Simulation summary

HSE06 run on TiMo3 [Fm-3m], (110) surface, 4.4-Å-thick slab finished: work function = 4.6 eV
HSE03 run on Mg4AgIn5 [P4/mmm], (110) surface, 4.5-Å-thick slab finished: work function = 4.0 eV
r²SCAN run on TaVSi [P4/nmm], (100) surface, 15.8-Å-thick slab finished: work function = 4.4 eV
HSE06 run on Sc3Zn4Si2 [P-62m], (10-10) surface, 5.6-Å-thick slab (remark: doubtful) finished: work function = 3.5 eV